Computed values

## monoclinic hafnia (P2$_{1}$/c, no. 14), Ba$_{\mathrm{Hf}}$-Ta$_{\mathrm{Hf}}$ pair, M$_{tot}$ = 1 μ_B at q = 0, M$_{tot}$ = 0 μ_B at q = -1, metastable state at q = -1
r2SCAN meta-GGA results
remark: one charge is never the lowest (negative U); the host also self-traps holes; from an extrapolated curve; such barriers missed their lab check, and real ones can be far lower
classical capture barrier from the configuration-coordinate curves (hole capture at charge -1): 0.01 eV
Marcus capture barrier (hole capture at charge -1): 0.04 eV

## wurtzite AlN (P63mc), Sb on N's site, net spin 0 μB at charge 0 and 1 μB at charge -1
HISS results
remark: such barriers missed their lab check, and real ones can be far lower
classical capture barrier from the configuration-coordinate curves (electron capture at charge 0): 0.15 eV

## beta-gallium(III) oxide (C2/m, no. 12), S$_{\mathrm{O}}$-V$_{\mathrm{O}}$ pair, 3-fold Ga-coordinated O site (mean distance 1.91 Å) and 4-fold Ga-coordinated O site (mean distance 2.01 Å), total magnetic moment 0 μB for q = +2 and 1 μB for q = +1, metastable configuration for q = +1
r2SCAN meta-GGA results
remark: one charge is never the lowest (negative U); one charge would lose its carrier to a band; the host also self-traps holes; from an extrapolated curve; such barriers missed their lab check, and real ones can be far lower
classical capture barrier from the configuration-coordinate curves (hole capture at charge +1): 0.94 eV
Marcus capture barrier (hole capture at charge +1): 2.19 eV

## α-Al2O3 (R-3c), Li on Al's site, net spin 0 μB at charge 0 and 1 μB at charge -1
DD-r²SCAN results
remark: a lower electronic state was found; one vibration describes it poorly; such barriers missed their lab check, and real ones can be far lower
classical capture barrier from the configuration-coordinate curves (hole capture at charge -1): 0.50 eV

## 3C-SiC (F-43m), Pt on Si's site, net spin 1 μB at charge +1 and 2 μB at charge 0
DD-r²SCAN results
remark: the spin is unsure; the carrier changes its orbital on the way; from an extrapolated curve; such barriers missed their lab check, and real ones can be far lower
classical capture barrier from the configuration-coordinate curves (electron capture at charge +1): 0.74 eV
classical capture barrier from the configuration-coordinate curves (hole capture at charge 0): 1.01 eV